Computed values

rev-vdW-DF2 run on SiPh(OMe)3 adsorbed on bare RuO2(110), coverage 0.85 per nm², intact (remark: at best metastable, as a reacted form is lower in r2SCAN+rVV10) finished: shortest bond from adsorbate O to surface Ru = 2.20 Å
rev-vdW-DF2 run on H2O adsorbed on Ru(10-15) precovered with 13.3 O per nm², 1.35 nm² cell (remark: the layer rearranges into a higher form than its reference, and a lower one may exist; the search may have missed a lower arrangement of the layer) finished: shortest O–Ru bond length between adsorbate and surface = 2.21 Å, longest O-H bond length in the adsorbate = 0.99 Å